Calculated properties

Nb1 O6 Sr2 Zr1 (space group No. 25), at 6 GPa
functional: PBEsol
mean atomic volume: 13 Å3/atom

GeSi5N8 (space group Pm)
functional: PBE
mean atomic volume: 11 Å3/atom